Formula; Symmetry; Theory; Result
CSc2Tl; R-3m; r²SCAN; "phonon contribution to the resistivity at T = 300 K along the best-conducting axis 11.28 μΩ cm; maximum-to-minimum directional resistivity ratio 14.20; Ziman resistivity ρe-ph at T = 77 K (r²SCAN) 3.34 μΩ cm; temperature coefficient of the phonon-limited resistivity at 300 K in r2SCAN 0.355 % per K; electron transport lifetime τtr at 300 K (Drude model, r2SCAN) 23.0 fs; ħω_p (r²SCAN) 3.61 eV"
BaCd2I6; Pmmn; r2SCAN+rVV10; calculated minimum direct band gap 2.92 eV